{"compound": "Al2CS", "space_group": "P-4m2, #115", "method": "MACE-MPA-0 (machine-learned potential)", "bulk elastic modulus [GPa]": 115}